formula; functional; remark; ΔE_sub of Zr relative to the most stable Zr state there [eV]; ΔE(Zr_Rh–V_Rh) vs. the lowest-energy Zr configuration there [eV]
bulk diffusion of Zr in Rh; DFT-PBEsol; the same calculation in r2SCAN missed its lab check; 0.00; 1.87